DFT results

r2SCAN+rVV10 run on ZrTe1.5Se1.5 [P21/m], random alloy finished: formation enthalpy = -1.01 eV per atom
r2SCAN+rVV10 run on melonite (NiTe2), (0001) slab, Te termination above Ni finished: outward shift δz of outer Te atoms with respect to mid-slab = -0.01 Å
r2SCAN with HSE06 band edges run on Ga2S3 [Imm2], Zn on Ga's site, in the growth that favours it most (remark: further charges may be stable) finished: formation energy at the VBM for charge state 0 = 0.64 eV, formation energy at the VBM for charge state -1 = 1.46 eV
r²SCAN run on hafnium gallium nitride (Hf2GaN) [#166], (10-11) slab, a half layer of N termination above Hf finished: surface energy γ = 1.83 J/m2